Simulation summary

Ru/o-ZrO2/Ru stack in short circuit ((111)-oriented Pca2_1 film, (0001)-oriented metal), 6 cation planes thick, hcp Ru strained to fit the film, abrupt single-domain model, polarization counted from cubic fluorite, with 1 O added for each outermost cation at its top interface, polarized toward the top interface, planes counted from the interface that the polarization points away from / r2SCAN+rVV10 (remark: not checked against measurements) / DOS at the Fermi level in cation layer 1 0.074 per eV per cation / DOS at the Fermi level in cation layer 2 0.0039 per eV per cation / DOS at the Fermi level in cation layer 3 0.00018 per eV per cation / DOS at the Fermi level in cation layer 4 5.4e-05 per eV per cation / DOS at the Fermi level in cation layer 5 0.00069 per eV per cation / DOS at the Fermi level in cation layer 6 0.014 per eV per cation
a shorted capacitor of tetragonal (P4mm) PbZr0.5Ti0.5O3 (001) between Ni-ended NiAl(001) electrodes, 17 cation planes thick, ending in (Zr,Ti)O2, ordered alloy, CsCl-type NiAl strained to fit the film, abrupt single-domain model, planes counted from the interface that the polarization points away from / r2SCAN+rVV10 (remark: not checked against measurements) / DOS at the Fermi level in cation layer 1 0.033 per eV per cation / DOS at the Fermi level in cation layer 2 0.0020 per eV per cation / DOS at the Fermi level in cation layer 3 0.0011 per eV per cation / DOS at the Fermi level in cation layer 4 7.8e-05 per eV per cation / DOS at the Fermi level in cation layer 5 4e-05 per eV per cation / DOS at the Fermi level in cation layer 6 4.7e-06 per eV per cation
Ru/o-Hf0.5Zr0.5O2/Ru stack in short circuit ((111)-oriented Pca2_1 film, (0001)-oriented metal), 6 cation planes thick, ordered alloy, hcp Ru strained to fit the film, abrupt single-domain model, polarization counted from cubic fluorite, with V in place of all the outermost cations and 1/2 O added for each outermost cation at its top interface, polarized toward the top interface, planes counted from the interface that the polarization points away from / r2SCAN+rVV10 (remark: not checked against measurements; the film became distorted at an interface) / DOS at the Fermi level in cation layer 1 0.077 per eV per cation / DOS at the Fermi level in cation layer 2 0.0045 per eV per cation / DOS at the Fermi level in cation layer 3 0.00023 per eV per cation / DOS at the Fermi level in cation layer 4 0.00063 per eV per cation / DOS at the Fermi level in cation layer 5 0.017 per eV per cation / DOS at the Fermi level in cation layer 6 1.6 per eV per cation
shorted ferroelectric capacitor with P4mm PbTiO3(001) meeting the terminal Co plane of CoAl(001) at both interfaces, 16 cation planes thick, ending in TiO2 below and PbO above, CsCl-type CoAl strained to fit the film, abrupt single-domain model, polarized toward the top interface, planes counted from the interface that the polarization points away from / r2SCAN+rVV10 (remark: not checked against measurements) / DOS at the Fermi level in cation layer 1 0.12 per eV per cation / DOS at the Fermi level in cation layer 2 0.015 per eV per cation / DOS at the Fermi level in cation layer 3 0.0061 per eV per cation / DOS at the Fermi level in cation layer 4 0.00045 per eV per cation / DOS at the Fermi level in cation layer 5 0.00018 per eV per cation / DOS at the Fermi level in cation layer 6 1.3e-05 per eV per cation
a shorted capacitor of tetragonal (P4mm) PbTiO3 (001) on SrO-ended SrRuO3(001) and under SrO-ended SrVO3(001), 17 cation planes thick, ending in TiO2, cubic perovskite SrRuO3 and cubic perovskite SrVO3 strained to fit the film, abrupt single-domain model, polarized away from the top interface, reached by spontaneous reversal from the opposite polarity, planes counted from the interface that the polarization points away from / r2SCAN+rVV10 (remark: not checked against measurements) / DOS at the Fermi level in cation layer 1 0.0010 per eV per cation / DOS at the Fermi level in cation layer 2 5.6e-05 per eV per cation / DOS at the Fermi level in cation layer 3 2.7e-05 per eV per cation / DOS at the Fermi level in cation layer 4 2.6e-06 per eV per cation / DOS at the Fermi level in cation layer 5 1.2e-06 per eV per cation / DOS at the Fermi level in cation layer 6 3.3e-07 per eV per cation
shorted metal/Zn0.67Mg0.33O/metal structure ((0001)-oriented wurtzite film, Re(0001) electrodes), 8 cation planes thick, ordered alloy with zigzag chains of the rarer cation, hcp Re strained to fit the film, single domain, planes counted from the interface that the polarization points away from / r2SCAN+rVV10 (remark: not checked against measurements; an interface reacted) / DOS at the Fermi level in cation layer 1 0.028 per eV per cation / DOS at the Fermi level in cation layer 2 0.0036 per eV per cation / DOS at the Fermi level in cation layer 3 0.0012 per eV per cation / DOS at the Fermi level in cation layer 4 0.00042 per eV per cation / DOS at the Fermi level in cation layer 5 0.00028 per eV per cation / DOS at the Fermi level in cation layer 6 0.00095 per eV per cation